r²SCAN-D4//ωB97X-D3(BJ) gives C₂F₅⁻ formation through loss of neutral CN in DEA to gaseous C₂F₅CN (parent molecule: pentafluoropropionitrile) (remark: not checked against measurements) a thermochemical onset at 0 K of 2.89 eV.
CCSD(T)//ωB97X-D3(BJ) predicts that the electron-attachment-induced cleavage of vapor-phase CF₃CO into neutral CF₃C and the atomic oxygen anion (parent molecule: trifluoroacetyl radical) (remark: not checked against measurements) has a thermochemical onset at 0 K of 6.57 eV.
r²SCAN-D4//ωB97X-D3(BJ) gives the gas-phase dissociative ionization e⁻ + Si(iBu)F3 → Si(iBu)F2 + F⁺ + 2 e⁻ (remark: not checked against measurements) a thermochemical onset at 0 K of 24.41 eV.
ωB97M-V//ωB97X-D3(BJ) gives the gas-phase dissociative ionization e⁻ + Me2NNH2 → (CH3)2NNH⁺ + H + 2 e⁻ (parent molecule: 1,1-dimethylhydrazine) a thermochemical onset at 0 K of 9.89 eV.
r²SCAN-D4//ωB97X-D3(BJ) gives dissociative ionization of gaseous Pt(CO)₂(OH₂) to Pt(CO)₂⁺ + H₂O + 2e⁻ by electron impact (remark: not checked against measurements) a thermochemical onset at 0 K of 9.54 eV.
PBE0-D3(BJ)//ωB97X-D3(BJ) gives the gas-phase dissociative ionization e⁻ + HfF4(OMe2) → HfF4⁺ + Me2O + 2 e⁻ (remark: not checked against measurements) a thermochemical onset at 0 K of 14.69 eV.
ωB97M-V//ωB97X-D3(BJ) gives gas-phase dissociative attachment (e + (SiCl₃)₂O → SiCl₃⁻ + SiCl₃O) (parent molecule: hexachlorodisiloxane) (remark: not checked against measurements) a thermochemical onset at 0 K of 2.92 eV.
B2GP-PLYP-D3(BJ)//ωB97X-D3(BJ) predicts that the gas-phase dissociative ionization e⁻ + 1-C6H12 → CH3CH2CHCH2CHCH2⁺ + H + 2 e⁻ (parent molecule: 1-hexene) (remark: this method's mean absolute error is over its lab check's limit) has a thermochemical onset at 0 K of 10.78 eV.
PBE0-D3(BJ)//ωB97X-D3(BJ) gives Mo(CO)₂⁻ formation through loss of neutral C₆H₆ in DEA to gaseous Mo(C₆H₆)(CO)₂ (remark: not checked against measurements) a thermochemical onset at 0 K of 1.62 eV.
ωB97M-V//ωB97X-D3(BJ) predicts that the gas-phase dissociative electron attachment e⁻ + TaCl3(OtBu) → TaCl3 + OtBu⁻ (remark: not checked against measurements; a ground state's spin is unsure; spin-contaminated) has a thermochemical onset at 0 K of 2.84 eV.
ωB97M-V//ωB97X-D3(BJ) predicts that dissociative ionization of gaseous IrH(CO)₄ to IrH(CO)₃⁺ + CO + 2e⁻ by electron impact (remark: not checked against measurements; far from the other functionals) has a thermochemical onset at 0 K of 9.46 eV.
r²SCAN-D4//ωB97X-D3(BJ) predicts that the gas-phase dissociative electron attachment e⁻ + TeCl(OiPr) → TeCl⁻ + OiPr (remark: not checked against measurements) has a thermochemical onset at 0 K of -0.08 eV.
ωB97M-V//ωB97X-D3(BJ) predicts that the gas-phase dissociative ionization e⁻ + CFBr2 → CBr2 + F⁺ + 2 e⁻ (remark: not checked against measurements) has a thermochemical onset at 0 K of 21.67 eV.
PBE0-D3(BJ)//ωB97X-D3(BJ) predicts that the gas-phase dissociative ionization e⁻ + Ru(CO)3(py) → Ru(CO)2(py)⁺ + CO + 2 e⁻ (py: pyridine) (remark: not checked against measurements) has a thermochemical onset at 0 K of 8.02 eV.
CCSD(T)//ωB97X-D3(BJ) predicts that the gas-phase dissociative electron attachment e⁻ + ZrCl(OEt) → ZrCl⁻ + OEt (remark: not checked against measurements; a ground state's spin is unsure; a structure keeps a stray imaginary mode) has a thermochemical onset at 0 K of 4.16 eV.
PBE0-D3(BJ)//ωB97X-D3(BJ) gives the gas-phase dissociative electron attachment e⁻ + Si(CF3)4 → Si(CF3)3 + CF3⁻ (remark: not checked against measurements) a thermochemical onset at 0 K of 1.81 eV.
ωB97M-V//ωB97X-D3(BJ) gives gas-phase dissociative attachment (e + Ge(SiH₃)₃ → SiH₃⁻ + Ge(SiH₃)₂) (remark: not checked against measurements) a thermochemical onset at 0 K of 0.86 eV.
CCSD(T)//ωB97X-D3(BJ) predicts that gas-phase dissociative attachment (e + SiF₃(NH₂) → NH₂⁻ + SiF₃) (remark: not checked against measurements) has a thermochemical onset at 0 K of 4.39 eV.
B2GP-PLYP-D3(BJ)//ωB97X-D3(BJ) predicts that the F-loss channel forming ZrF₃(C₂H₄)⁻ in DEA to gaseous ZrF₄(C₂H₄) (remark: not checked against measurements) has a thermochemical onset at 0 K of 4.16 eV.
r²SCAN-D4//ωB97X-D3(BJ) predicts that the gas-phase ion-pair formation e⁻ + Pd(CO) → Pd⁻ + CO⁺ + e⁻ (remark: not checked against measurements) has a thermochemical onset at 0 K of 15.47 eV.
B2GP-PLYP-D3(BJ)//ωB97X-D3(BJ) predicts that the gas-phase dissociative ionization e⁻ + Sc(SiMe3)Cl2 → Sc(SiMe3)Cl⁺ (rearranged) + Cl + 2 e⁻ (remark: not checked against measurements) has a thermochemical onset at 0 K of 11.12 eV.
CCSD(T)//ωB97X-D3(BJ) gives the Cl-loss channel forming Fe(CO)⁻ in DEA to gaseous FeCl(CO) (remark: not checked against measurements) a thermochemical onset at 0 K of 3.73 eV.
B2GP-PLYP-D3(BJ)//ωB97X-D3(BJ) predicts that the gas-phase ion-pair formation e⁻ + SiH2I → SiHI⁺ + H⁻ + e⁻ (remark: not checked against measurements) has a thermochemical onset at 0 K of 10.63 eV.
B2GP-PLYP-D3(BJ)//ωB97X-D3(BJ) predicts that the gas-phase dissociative ionization e⁻ + SnMe3(NEt2) → SnMe3 + NEt2⁺ (rearranged) + 2 e⁻ (remark: not checked against measurements) has a thermochemical onset at 0 K of 7.81 eV.